First-principles data

Calculations on a surface Hf atom (bonded to 6 O, and to N of the adsorbate; 0.9 Å below the adsorbate-free surface's top heavy atom) beside reacted SiH2(NHtBu)2 (split into C4H12NSi (on Hf and O) and C4H10N (on Hf)) on bare (-111) surface of monoclinic HfO2 (surface coverage 0.76 nm⁻²) with r2SCAN ΔSCF on r2SCAN+rVV10 geometries (remark: its lab check passed, but had no case like this; other products may be lower; less sure for a transition metal in a compound) yield a Hf 4f7/2 binding energy shift relative to the substrate peak of 0.27 eV, an initial-state contribution to the Hf 4f7/2 core-level shift relative to the substrate peak of 0.26 eV and a Hf 4f7/2 core-level shift from the substrate line (final-state part only) of 0.01 eV.